Computed values

With AM05, we obtain for Ti2Ni in Fd-3m (at 3 GPa) a calculated energy band gap of 0.0 eV.

Calculations on MgScAlO₄ in R3m with PBEsol0 yield a calculated energy band gap of 6.7 eV.